Calculated properties

We ran r²SCAN+rVV10 on As3Se2 (R-3m, No. 166) and found that its ρ_calc is 5.66 g/cm3, its energy relative to competing phases is 70 meV per atom, its cohesive energy E_c is 2.94 eV/atom and its density of states at the Fermi level is 0.41 per eV per atom.
We ran r²SCAN+U on MgMnO3 (R-3) and found that its net spin moment is 0.60 μ_B/atom.
We ran r2SCAN on the (10-11) face of Ti2VMo2 (R-3m, No. 166) and found that its surface energy σ is 2.56 J/m².
We ran HSE06 on Sr4TiN4 (P-1, No. 2) and found that its calculated energy gap is 1.96 eV.
When Ca3GaAs3 (Pnma, No. 62) is calculated with r2SCAN, the ρ_calc is 4.01 g/cm3, the energy relative to competing phases is -22 meV per atom and the cohesive energy E_c is 3.73 eV/atom. In the lab, it shows a density of 4.02 g/cm³ (orthorhombic, calculated from X-ray cell).
When cubic SrSnO3 is calculated with DD-r²SCANH with spin-orbit coupling, the calculated energy gap is 4.49 eV. Measurements on SrSnO3 (Pnma) find an optical gap of 3.88 eV (298 K, direct allowed transition, undoped, UV-visible absorption).
When Co4ZnGa11 (P2/m, No. 10) is calculated with Boltzmann equation in r²SCAN (remark: without scattering by electrons; metallic, and in good metals electrons carry most of the heat; the lattice part leaves out scattering by electrons, so may be too high), the highest-to-lowest directional ratio of lattice thermal conductivity κ_l at 300 K obtained by solving the BTE with r2SCAN force constants is 1.48, the lattice thermal conductivity along the least conductive direction at 300 K (BTE, r2SCAN) is 1.73 W/m·K and the lattice thermal conductivity (κ_xx + κ_yy + κ_zz)/3 at 300 K in r2SCAN is 2.22 W/m·K.
When NiPdSi2 (P21/m) is calculated with anisotropic Eliashberg theory in PBEsol, the T_c (aniso. Eliashberg) is 0.0 K.
When Mg2CdS3 (P-3m1, No. 164) is calculated with r²SCAN+rVV10, the K_0 is 83 GPa.
We ran G0W0@PBEsol on Co3Al (Fm-3m, No. 225) and found that its excited-electron lifetime at 2 eV from one-shot GW on top of PBEsol is 2.7 fs, its electron inelastic mean free path at 2 eV (G0W0 on top of PBEsol) is 2.7 nm, its electron inelastic mean free path at 5 eV (G0W0 on top of PBEsol) is 1.0 nm, its hole lifetime at 2 eV (G0W0 on PBEsol) is 2.4 fs, its hole λ_inel (2 eV, G₀W₀ on PBEsol) is 0.3 nm and its ratio of majority-spin to minority-spin electron inelastic mean free paths at 2 eV (G0W0 on PBEsol) is 4.3.
When MgGaO(BO3) (Pnma, No. 62) is calculated with HSE06, the calculated lowest direct bandgap is 5.31 eV.
We ran TASK on Cu2GaBS4 (I-4, No. 82) and found that its calculated energy difference ΔE_g between the smallest direct and fundamental band gaps in TASK is 0.11 eV.